DFT results

r²SCAN+rVV10 gives C10H10Li2O8S2 (No. 14) an elastic tensor component C44 of 10.1 GPa, an elastic tensor component C55 of 6.3 GPa, an elastic tensor component C66 of 6.2 GPa, an elastic tensor component C15 of 14.1 GPa, an elastic tensor component C25 of 3.6 GPa and an elastic tensor component C35 of -3.7 GPa.

r2SCAN meta-GGA predicts that GdBiO3 (No. 8) has an elastic tensor component C44 of 30.5 GPa, an elastic tensor component C55 of 24.2 GPa, an elastic tensor component C66 of 22.5 GPa, an elastic tensor component C15 of 6.3 GPa, an elastic tensor component C25 of -0.4 GPa and an elastic tensor component C35 of 12.5 GPa.

r2SCAN meta-GGA predicts that Ni6InSb (Pmm2) has an elastic tensor component C11 of 299 GPa, an elastic tensor component C12 of 122 GPa, an elastic tensor component C13 of 138 GPa, an elastic tensor component C22 of 270 GPa, an elastic tensor component C23 of 149 GPa and an elastic tensor component C33 of 258 GPa.

r2SCAN meta-GGA gives Sr2Y3Sn4 (P21/c) an elastic tensor component C46 of -0.3 GPa.